Calculated properties

Task: estimate the r²SCAN result for SrCu3S3 (R-3).
Answer: elastic constant (C15) -8.5 GPa

Q: What does HSE give for CoAsS (P2_13)?
A: The calculated band gap is 1.76 eV.
Measurements on CoAsS (cobaltite, Pca21) find a band gap of 0.75 eV (298 K).

Q: What does r²SCAN give for Y2Ir4ZnGa3 (P-4m2)?
A: The reflectance (450 nm) is 56 %, the reflectance (550 nm) is 55 %, the reflectance (633 nm) is 57 % and the reflectance (650 nm) is 57 %.

Q: What does r²SCAN give for YMg3Pd2 (Immm)?
A: The calculated band gap is 0.00 eV.

Q: What does r²SCAN give for Y5NiZn4 (P4/mmm)?
A: The mean interband ε2 from 800 to 2500 nm is 24.

Task: estimate the r²SCAN result for CrZn12 (I4/mmm).
Answer: states at the Fermi level per eV per atom of its element (Cr 3d) 0.44 and states at the Fermi level per eV per atom of its element (Zn 3d) 0.005

Q: What does r2SCAN+rVV10 shifted to the HSE06 gap give for guanajuatite (Bi2Se3)?
A: The refractive index at long wavelengths is 3.88, the electronic permittivity is 15.1, the refractive index at 589 nm is 5.20, the birefringence at long wavelengths is 0.466, the birefringence at 589 nm is 1.065 and the onset of direct absorption at 1 per μm is 1.63 eV.
Experiment gives Bi2Se3 (R-3m) an electronic permittivity of 29 (in the basal plane, 298 K, free-carrier (Drude) part separated, infrared reflectance oscillator fit).

Task: estimate the r2SCAN+rVV10 result for CaLa2N (R3m).
Answer: absorption of a small sphere in water (400 to 700 nm) 35 μm²/μm³ and absorption of a small sphere in water (700 to 1350 nm) 8.2 μm²/μm³

Task: estimate the r²SCAN result for ruthenium-99 Mössbauer spectra of LaNiRuP2 (I-4m2).
Answer: isomer shift against Ru metal (Ru) -0.29 mm/s, quadrupole coupling (Ru) -0.08 mm/s, field gradient Vzz (Ru) -1.06 ×10²¹ V/m² and field gradient's asymmetry (Ru) 0.00

Q: What does r2SCAN+rVV10 give for Zn(IO3)(OH) (Cc)?
A: The gap slope with pressure is -31.6 meV/GPa, the calculated gap slope with log volume is 0.98 eV, the calculated least direct gap slope with log volume is 1.45 eV and the hydrostatic bulk modulus is 31.0 GPa.

Task: estimate the r²SCAN result for Sr2Pt3Al9 (Cmcm).
Answer: absorption of a small sphere in water (400 to 700 nm) 8.5 μm²/μm³ and absorption of a small sphere in water (700 to 1350 nm) 3.6 μm²/μm³

Task: estimate the r2SCAN+rVV10 result for Ba4OSe2S (Imma).
Answer: bulk over shear modulus 1.98, longitudinal sound speed 3.92 km/s, transverse sound speed 2.15 km/s, mean sound speed 2.40 km/s, Debye temperature 227 K and minimum lattice thermal conductivity 0.46 W/(m K)

Task: estimate the r2SCAN+SOC result for SnI2 (C2/m).
Answer: valence spin splitting 0.00 meV, valence spin splitting coefficient α 0.00 eV Å, conduction spin splitting 0.00 meV and conduction spin splitting coefficient α 0.00 eV Å

Q: What does r²SCAN give for Pd9AuZn2 (P4/mmm)?
A: The permittivity at 633 nm (ε1) is -11 and the permittivity at 633 nm (ε2) is 17.

Task: estimate the r²SCAN result for Hf3Fe2Si3 (Cmcm).
Answer: elastic constant (C11) 270 GPa, elastic constant (C12) 144 GPa, elastic constant (C13) 84.9 GPa, elastic constant (C22) 250 GPa, elastic constant (C23) 67.0 GPa and elastic constant (C33) 319 GPa

Q: What does r²SCAN give for InNbO4 (C2/m)?
A: The gap slope with pressure is 10.2 meV/GPa, the calculated gap slope with log volume is -1.69 eV, the calculated least direct gap slope with log volume is -3.25 eV and the hydrostatic bulk modulus is 165 GPa.
Measurements on InNbO4 (wolframite, P2/c) find a bulk modulus of 179 GPa.

Q: What does r2SCAN+rVV10 give for C5H9Cl2N3 (P2_1/c)?
A: The mean Bader basin volume (C) is 9.9 Å³, the mean Bader basin volume (H) is 4.1 Å³, the mean Bader basin volume (N) is 12.3 Å³ and the mean Bader basin volume (Cl) is 34.3 Å³.

Task: estimate the r²SCAN result for Nb2WSi6 (C222) (remark: metallic, and in good metals electrons carry most of the heat).
Answer: electronic thermal conductivity by Wiedemann Franz at 300 K 17 W/(m K), bulk over shear modulus 1.26, longitudinal sound speed 7.65 km/s, transverse sound speed 4.76 km/s, mean sound speed 5.24 km/s, Debye temperature 646 K and minimum lattice thermal conductivity 1.6 W/(m K)

Q: What does r²SCAN give for CrPt6Sn (P4/mmm)?
A: The density is 17.9 g/cm³.

Q: What does r²SCAN give for BaMgZnIn2 (I-4m2)?
A: The plasma frequency is 4.75 eV, the rms Fermi velocity is 7.76 ×10⁵ m/s, the resistivity times mean free path is 17.5 ×10⁻¹⁶ Ω m², the lowest plasma frequency is 4.58 eV, the highest plasma frequency is 5.08 eV and the resistivity times mean free path along best axis is 16.6 ×10⁻¹⁶ Ω m².

Task: estimate the r²SCAN result for LaRuGa (Pnma).
Answer: states at the Fermi level per eV per atom of its element (La 5d) 0.63, states at the Fermi level per eV per atom of its element (La 4f) 0.083, states at the Fermi level per eV per atom of its element (Ru 4d) 0.67, states at the Fermi level per eV per atom of its element (Ga 4s) 0.055 and states at the Fermi level per eV per atom of its element (Ga 4p) 0.36

Task: estimate the r²SCAN result for La7Rh3 (P6_3mc).
Answer: nearest neighbours (La–Rh) 2.87 Å

Q: What does r²SCAN give for Sc6Ni16Ga7 (Fm-3m)?
A: The states at the Fermi level is 0.77 per eV per atom.

Q: What does r2SCAN+rVV10 give for C10H8CoN6O4S2 (P-1)?
A: The gap slope with pressure is -31.1 meV/GPa, the calculated gap slope with log volume is 0.59 eV, the calculated least direct gap slope with log volume is 0.38 eV, the log moment slope with log volume is -0.03 and the hydrostatic bulk modulus is 18.9 GPa.